| formula | symmetry | theory | average electron effective mass [m_0] |
|---|---|---|---|
| ordered Mg₀.₅Hg₀.₅S | C2/m, monoclinic | r2SCAN meta-GGA | 0.46 |